DFT results

We ran B3LYP-D4/C-PCM with no outer waters on aqueous [Ru(C6H18N4)(H2O)2]³⁺ (octahedral, doublet, ligand bound by 4 amine N; ligand, in any protonation state: triethylenetetramine) and found that its highest normal-mode frequency (harmonic) is 3802 1/cm.